DFT results

r2SCAN meta-GGA run on CaV2O5 (P2_1/m, No. 11), P_O center (next to 3 V), on 1 of 20 sublattice sites finished: total spin magnetic moment of the cell = 1 Bohr magnetons, maximum spin magnetic moment on a single atom = 0.771 Bohr magnetons
LDA+U run on Na3PuO4 (Fmmm, No. 69), neutral Na_i center, calculated in a cell of 32 atoms finished: total spin magnetic moment of the cell = 13 Bohr magnetons, maximum spin magnetic moment on a single atom = 3.157 Bohr magnetons
DD-RSH-CAM run on ScSbO4 (C2/c, No. 15), neutral V_Sc center, calculated in a cell of 24 atoms finished: total spin magnetic moment of the cell = 3 Bohr magnetons, maximum spin magnetic moment on a single atom = 0.748 Bohr magnetons
CAM-B3LYP run on Hf4S3Se5 (Pm), Bi substituting for Se (site 2 of 5), 1 in 10 (remark: doubtful) finished: total spin magnetic moment of the cell = 0.500 Bohr magnetons, maximum spin magnetic moment on a single atom = 0.170 Bohr magnetons